Computed values

the reaction NH3* + O* → NH2* + OH* on Si-terminated hexagonal MoSi2(10-11)
functional: rev-vdW-DF2
remark: not checked against measurements
reaction energy (each species adsorbed separately): -0.43 eV